First-principles data

HfZrAu2Ga2 [P-6m2] was studied in r2SCAN, where its unscreened Drude plasma frequency ħω_p equals 2.43 eV, its lowest principal unscreened plasma frequency equals 2.11 eV, its lowest-energy plasmon equals 13.86 eV, its total solar absorptance of an opaque surface equals 49 %, its daylight transmittance of a 10 nm film equals 17 % and its bandwidth of hyperbolic dispersion equals 0.00 eV.